Calculations on the aqueous reaction H2O + SiH(GeH3)(SiH3)2 → SiH(OH)(SiH3)2 + GeH4 (undissociated molecules at 1 mol/L in pure water, no explicit solvent) with ωB97M-V/C-PCM//B3LYP-D4 (remark: checked against only a few measurements) yield a reaction free energy at 25 °C of -49.6 kJ mol⁻¹.